First-principles data

Compound; Case; Theory; Remark; Monolayer thickness (from the uncoated surface's top atom to the molecules', not counting H) [Å]
unmodified copper (110); ordered monolayer of the amine C18H39N (R-NH2 → RNH2*, R = octadecyl), 4.46 × 10¹⁴ molecules/cm², 2 per cell; rev-vdW-DF2; this kind of calculation missed its lab check; 20.1
unmodified iridium (111); ordered monolayer of the phosphonic acid C12H24F3O3P (R-PO(OH)2 → RPO3H* + ½ H2, R = 12,12,12-trifluorododecyl), 3.14 × 10¹⁴ molecules/cm², 1 per cell; rev-vdW-DF2; this kind of calculation missed its lab check; 13.5
unmodified AlN (10-10) surface; ordered monolayer of the carboxylic acid C19H38O2 (R-COOH → RCOO* + H*, R = octadecyl, H* on a surface anion), 2.59 × 10¹⁴ molecules/cm², 2 per cell; rev-vdW-DF2; this kind of calculation missed its lab check; 13.2
unmodified RuAl (110) surface; ordered monolayer of the carboxylic acid C12H24O2 (R-COOH → RCOO* + ½ H2, R = undecyl), 3.19 × 10¹⁴ molecules/cm², 2 per cell; rev-vdW-DF2; "this kind of calculation missed its lab check; r2SCAN+rVV10's magnetism here may be an artefact"; 11.0
bare Ag(111); ordered monolayer of the phosphonic acid C6H2F5O3P (R-PO(OH)2 → RPO3H* + ½ H2, R = pentafluorophenyl), 2.78 molecules per nm², 1 per cell; rev-vdW-DF2; this kind of calculation missed its lab check; 7.8
unmodified cobalt (0001); ordered monolayer of the phosphonic acid C11H26NO3P (R-PO(OH)2 → RPO3H* + ½ H2, R = 11-aminoundecyl), 3.17 × 10¹⁴ molecules/cm², 1 per cell; rev-vdW-DF2; this kind of calculation missed its lab check; 11.0
pristine (001) surface of β-Mo2N; ordered monolayer of the amine C4H11N (R-NH2 → RNH2*, R = butyl), 5.54 × 10¹⁴ molecules/cm², 1 per cell; rev-vdW-DF2; "this kind of calculation missed its lab check; r2SCAN+rVV10's magnetism here may be an artefact"; 6.7
unmodified platinum (111); ordered monolayer of the alcohol C8H18O (R-OH → RO* + ½ H2, R = octyl), 3.75 × 10¹⁴ molecules/cm², 1 per cell; rev-vdW-DF2; this kind of calculation missed its lab check; 8.3
unmodified nickel (111); ordered monolayer of the thiol C11H25NS (R-SH → RS* + ½ H2, R = 11-aminoundecyl), 5.5 × 10¹⁴ molecules/cm², 2 per cell; rev-vdW-DF2; this kind of calculation missed its lab check; 16.0
unmodified gold (111); ordered monolayer of the amine C18H39N (R-NH2 → RNH2*, R = octadecyl), 4.58 × 10¹⁴ molecules/cm², 1 per cell; rev-vdW-DF2; "this kind of calculation missed its lab check; without the herringbone reconstruction"; 20.0
bare monoclinic ZrO2(-111); ordered monolayer of the phosphonic acid C6H6F9O3P (R-PO(OH)2 → RPO3H* + H*, R = 1H,1H,2H,2H-perfluorohexyl, H* on a surface anion), 3.38 molecules per nm², 3 per cell; rev-vdW-DF2; this kind of calculation missed its lab check; 9.3
adsorbate-free monoclinic HfO2(001) surface; ordered monolayer of the sulfonic acid C10H5F17O3S (R-SO3H → RSO3* + H*, R = 1H,1H,2H,2H-perfluorodecyl, H* on a surface anion), 1.9 × 10¹⁴ molecules/cm², 1 per cell; rev-vdW-DF2; "this kind of calculation missed its lab check; includes a rearrangement of the surface"; 8.6
bare tetragonal SrTiO3(001), TiO2-ended; ordered monolayer of the thiol C10H5F17S (R-SH → RS* + H*, R = 1H,1H,2H,2H-perfluorodecyl, H* on a surface anion), 3.3 × 10¹⁴ molecules/cm², 1 per cell; rev-vdW-DF2; this kind of calculation missed its lab check; 13.2
bare CoSi2(111), ending in a Si-Co-Si trilayer; ordered monolayer of the carboxylic acid C7H6O2 (R-COOH → RCOO* + ½ H2, R = phenyl), 4.1 × 10¹⁴ molecules/cm², 2 per cell; rev-vdW-DF2; this kind of calculation missed its lab check; 6.4
OH-covered (0001) face of α-Al2O3 bearing 15.3 bridging OH groups per square nanometre; ordered monolayer of the aminosilane C15H33NSi (O-H* + R-SiMe2(NMe2) → O-SiMe2R* + HNMe2, R = undec-10-enyl), 2.04 × 10¹⁴ molecules/cm², 2 per cell; rev-vdW-DF2; this kind of calculation missed its lab check; 8.4
OH-terminated α-quartz SiO2(0001) with 9.7 geminal OH groups per nm²; ordered monolayer of the aminosilane C15H36N2Si (O-H* + R-SiMe2(NMe2) → O-SiMe2R* + HNMe2, R = 11-aminoundecyl), 3.25 × 10¹⁴ molecules/cm², 2 per cell; rev-vdW-DF2; this kind of calculation missed its lab check; 11.5
unmodified rhodium (111); ordered monolayer of the carboxylic acid C12H24O3 (R-COOH → RCOO* + ½ H2, R = 11-hydroxyundecyl), 4.02 × 10¹⁴ molecules/cm², 1 per cell; rev-vdW-DF2; this kind of calculation missed its lab check; 13.4
pristine (010) surface of β-Ga2O3; ordered monolayer of the carboxylic acid C5H10O2 (R-COOH → RCOO* + H*, R = butyl, H* on a surface anion), 4.37 × 10¹⁴ molecules/cm², 3 per cell; rev-vdW-DF2; this kind of calculation missed its lab check; 6.0
bare GaN(10-10); ordered monolayer of the thiol C7H8S (R-SH → RS* + H*, R = benzyl, H* on a surface anion), 4.06 molecules per nm², 2 per cell; rev-vdW-DF2; this kind of calculation missed its lab check; 6.5
bare MgO(100); ordered monolayer of the amine C8H19N (R-NH2 → RNH2*, R = octyl), 3.25 molecules per nm², 2 per cell; rev-vdW-DF2; this kind of calculation missed its lab check; 8.2
rutile TiO2, clean (110) surface; ordered monolayer of C6H6O (R-OH → RO* + H*, R = phenyl, H* on a surface anion), 5.23 × 10¹⁴ molecules/cm², 2 per cell; rev-vdW-DF2; "this kind of calculation missed its lab check; sensitive to the slab's thickness; not every molecule is bonded to the surface; protons moved, so the layer isn't quite the equation's product"; 5.5
unmodified titanium (0001); ordered monolayer of the carboxylic acid C11H5F17O2 (R-COOH → RCOO* + ½ H2, R = 1H,1H,2H,2H-perfluorodecyl), 2.25 × 10¹⁴ molecules/cm², 1 per cell; rev-vdW-DF2; "this kind of calculation missed its lab check; r2SCAN+rVV10's magnetism here may be an artefact; a carboxylate has bent over, and binds through its carbon too; without spin, though the layer may be magnetic"; 10.4
unmodified rhenium (0001); ordered monolayer of the phosphonic acid C12H27O3P (R-PO(OH)2 → RPO3H* + ½ H2, R = dodecyl), 4.36 × 10¹⁴ molecules/cm², 2 per cell; rev-vdW-DF2; this kind of calculation missed its lab check; 14.7
unmodified ZrN (100) surface; ordered monolayer of the amine C8H19N (R-NH2 → RNH2*, R = octyl), 3.82 × 10¹⁴ molecules/cm², 2 per cell; rev-vdW-DF2; this kind of calculation missed its lab check; 8.9
bare Al(111); ordered monolayer of the alcohol C10H5F17O (R-OH → RO* + ½ H2, R = 1H,1H,2H,2H-perfluorodecyl), 3.63 molecules per nm², 1 per cell; rev-vdW-DF2; this kind of calculation missed its lab check; 14.2
bare Ta(110); ordered monolayer of the sulfonic acid C8H18O3S (R-SO3H → RSO3* + ½ H2, R = octyl), 3.72 molecules per nm², 2 per cell; rev-vdW-DF2; this kind of calculation missed its lab check; 10.2